Computed values

r²SCAN+rVV10 run on KFePO4 in I-4, #82 finished: mean atomic volume = 15 A^3/atom
DFT-PBE run on ReFe3B2 in P6/mmm, #191 finished: mean atomic volume = 10 A^3/atom
DFT-r2SCAN run on Cs3Co2(ClO4)Cl6 in Cmm2, #35 finished: mean atomic volume = 26 A^3/atom
DFT-r2SCAN run on Pd2CuAl in P4/mmm, #123 finished: mean atomic volume = 14 A^3/atom